{"compound": "InGaZnO4 in the amorphous state", "system": "O atom (bonded to 2 In and 2 Ga at 2.04 to 2.20 Å), defect-free, quenched sample 6", "method": "r²SCAN", "remark": "such values missed their lab check; a learned potential made the glass", "nuclear quadrupole coupling constant C_Q of ¹⁷O [MHz]": 2.67, "quadrupolar asymmetry parameter ηQ": 0.43}
{"compound": "a (001) superlattice of anatase TiO2 and GeO2", "system": "1 and 1 cation planes in turn, stress-free, space group I-4m2, the ideal anatase cell's axes a ≤ b", "method": "PBEsol on r2SCAN+rVV10 geometries", "remark": "not checked against measurements", "mean Born effective charge Z*aa of O [e]": -2.53, "mean O BEC along b [e]": -2.53, "average c-axis Born charge of oxygen [e]": -2.34}
{"compound": "β-silicon nitride", "space_group": "#176", "system": "substitutional hafnium on the silicon site (HfSi), net spin 0 μB at charge 0 and 1 μB at charge -1", "method": "DD-r2SCAN + one-dimensional multiphonon theory with HSE06 coupling", "remark": "near or past the s-wave limit, so it only shows fast capture; such values missed their lab check badly, and real capture can be far faster", "direct nonradiative multiphonon electron capture cross section at T = 300 K, initial charge state 0 [cm²]": 1.3e-15}
{"compound": "amorphous In-Zn-O with In:Zn = 1:2", "system": "In atom (neighbours O at 2.05, 2.05, 2.14, 2.19 and 2.35 Å; nearest metal Zn at 2.84 Å; 4.97 Å from the defect) at an O vacancy holding one H (charge 0; as H on metal; the missing O was bonded to 1 In and 3 Zn; nearest metals In at 1.9 Å, Zn at 1.9 Å, In at 2.4 Å, In at 2.6 Å and Zn at 3.2 Å)", "method": "r²SCAN", "remark": "a learned potential made the glass; it may ionize in a larger cell; this form is never the stable one in HSE06", "Ns↑ − Ns↓ in the atom's PAW sphere [electrons]": 0.001, "on-site p spin magnetisation within the PAW radius [electrons]": 0.001, "d component of the site-projected spin magnetisation (PAW sphere) [electrons]": 0.000}
{"compound": "amorphous WO3 with 4.1 OH/nm² (model of the native oxide on W)", "system": "reaction O-H* + Mo(NtBu)2(NMe2)2 → O-Mo(NtBu)2(NMe2)* + HNMe2 (Mo(NtBu)2(NMe2)2 = bis(tert-butylimido)bis(dimethylamido)molybdenum), 1.46 nm² cell", "method": "r2SCAN+rVV10", "remark": "not checked against measurements; one patch of a glass that a learned potential made; other bonds change too; the product isn't quite the equation's", "reaction energy to the fully separated products, referenced to the separated reactants [eV]": -1.69}
{"compound": "α-quartz silica", "system": "interstitial fluorine atom next to an interstitial hydrogen atom (F(i)–H(i)), net spin 1 μB at charge +1 and 0 μB at charge 0, in a metastable form at charge 0", "method": "HSE", "offset ΔQ of the potential energy curve minima for charge states +1 and 0 [amu^½ Å]": 2.34, "max. atomic displacement, +1/0 [Å]": 0.22}
{"compound": "a-In–Ga–Zn–O with cation ratio In:Ga:Zn = 1:1:4", "system": "Ga atom (bonded to 4 O; 3.69 Å from the defect) at an O vacancy holding one H (charge +1; as H on metal; the missing O was bonded to 1 In, 1 Ga and 2 Zn; nearest metals Ga at 1.9 Å, Zn at 2.0 Å, In at 2.5 Å, Zn at 2.6 Å and Zn at 3.3 Å)", "method": "LAK on r2SCAN geometries", "remark": "such values missed their lab check; a learned potential made the glass", "⁷¹Ga NMR quadrupolar coupling parameter C_Q [MHz]": 11.8}
{"compound": "monoclinic HfO2(010) sandwiched between TiN(001) electrodes with an excess of 3.7 O atoms/nm²", "system": "added F atom (bonded to 2 Hf at 2.02 to 2.10 Å with an angle of 108°; 2.6 Å into the monoclinic HfO2(010) from the electrode's outer plane) at interstitial F (2.6 Å into the monoclinic HfO2(010) from the electrode's outer plane) in a stack", "method": "r2SCAN ΔSCF", "remark": "atoms' shifts narrowly missed their lab check; one small model of the interface; includes a wider rearrangement of the stack; the oxide's binding energies are probably too high", "F 1s core-level binding energy referenced to EF and calibrated against one experimental peak [eV]": 685.05}
{"compound": "monoclinic (P21/c) Hf0.5Zr0.5O2 with Y on 12.5% of the cation sites and compensating vacancies on 3.12% of the O sites", "system": "stress-free, one quasi-random Hf14Zr14Y4O62 cell", "method": "LDA", "remark": "not checked against measurements", "shortest cell edge in the pseudocubic setting [Å]": 5.117, "median of the three pseudocubic lattice parameters [Å]": 5.170, "longest edge of the pseudocubic cell [Å]": 5.262}
{"compound": "monoclinic hafnium oxide", "space_group": "#14", "system": "substitutional sulfur on the oxygen site (SO), on the O site with 3 Hf neighbours at a mean 2.08 Å, net spin 0 μB at charge +8 and 1 μB at charge +7", "method": "HISS", "remark": "it has rearranged away from the named sites; the same atoms are lower as another defect; one charge is never the lowest (negative U); an unsure charge correction; one vibration describes it poorly; such values missed their lab check", "Huang–Rhys factor on the q = +8 potential energy surface, starting from the q = +7 structure": 94, "effective vibrational quantum ħΩ at charge +8 along the generalized coordinate Q between charge states +8 and +7 [meV]": 33, "Huang–Rhys factor on the q = +7 potential energy surface, starting from the q = +8 structure": 76, "effective vibrational quantum ħΩ at charge +7 along the generalized coordinate Q between charge states +8 and +7 [meV]": 34}
{"compound": "(2×1)-reconstructed Si(100) surface with each dimer atom capped by a single F", "system": "etch step (*Si)2(*SiF)SiF + HF(g) → (*Si)(*SiF)SiF2 + *SiH (HF breaking the Si-Si back bond; doped with P; P in place of a subsurface Si, two bonds from the site), 1.18 nm² cell", "method": "r2SCAN+rVV10", "remark": "not checked against measurements; a state is metallic, and so sensitive to the k-mesh; for very heavy doping, and the dopant's effect is uncertain by about 0.1 eV", "reaction energy ΔEr (product relative to isolated reactants) [eV]": -0.66}
{"compound": "4H-SiC (space group P6₃mc) with 0.781% of the Si atoms replaced by As (3.8×10²⁰ cm⁻³)", "system": "periodic array of neutral dopants, site beside 4 C (quasi-cubic), at the undoped r2SCAN lattice, site symmetry 3m, no spin-orbit coupling", "method": "LAK on r2SCAN geometries", "remark": "the same calculation in HSE06 missed its lab check; another form is close in energy, and other methods may prefer it", "calculated dopant-induced band-gap change ΔEg between host-derived band edges [eV]": -0.028}
{"compound": "Cu single atom + V_S(top) in free-standing 1T-SnS2 monolayer", "method": "r2SCAN+rVV10", "remark": "not checked against measurements", "out-of-plane diffusion barrier across the sheet from the top side, from the landing site [eV]": 1.18, "through-sheet diffusion barrier from below, starting at the landing site [eV]": 1.89}
{"compound": "a 3-layer stack of WSe2 in AbA CaC AcA stacking", "system": "sites lettered from the bottom, anions in capitals", "method": "LDA", "remark": "not checked against measurements", "electrostatic potential offset of layer 2 relative to layer 1 (averaged over each layer's atoms, layers labelled from the bottom) [mV]": 76.4, "electrostatic potential offset of layer 3 relative to layer 2 (averaged over each layer's atoms, layers labelled from the bottom) [mV]": -12.2}
{"compound": "gas-phase reaction [MoH5]2 → 2 MoH5", "method": "PBE0-D3(BJ)", "remark": "not checked against measurements", "enthalpy change of dissociation at 298 K [kJ mol⁻¹]": 309.5, "reaction entropy change at 298 K, 1 bar [J/(mol K)]": 193}
{"compound": "(Ca, Zr) co-doped layered hexagonal AlN with 8.33% Ca and 8.33% Zr on the cation sites, layers held flat", "system": "stress-free, one quasi-random Al40Ca4Zr4N48 cell", "method": "HSE06 on r2SCAN+rVV10 geometries", "remark": "not checked against measurements", "ΔE relative to wurtzite [meV per formula unit]": 191.0}